Task: estimate the harmonic transition-state theory on RPBE//rev-vdW-DF2 result for the reaction Mo(CH2CHCH2)Cp(CO)2* → Mo(CH2CHCH2)Cp(CO)* + CO* on Mo(110) precovered with 1.7 (Cp) per nm² (1.75 nm² surface supercell) (remark: may be too fast, as any rise to the separated fragments isn't counted).
Answer: log10 of the reactive sticking coefficient at 300 °C, neglecting site blocking by the layer 0.0

Task: estimate the harmonic transition-state theory on r2SCAN+rVV10//rev-vdW-DF2 result for the reaction Ru(C6H6)(chd)* → Ru(cyclo[CH2CHCHCHCHCH])(C6H6)* + H* on Ru(0001) precovered with 3.8 NH per nm² (1.59 nm² cell, chd: 1,3-cyclohexadiene) (remark: the same calculation in rev-vdW-DF2 missed its lab check on clean surfaces' barriers; any barrier to entering the layer is left out; may be too fast, as any rise to the separated fragments isn't counted).
Answer: log10 of the reactive sticking coefficient at 300 °C, neglecting site blocking by the layer -2.2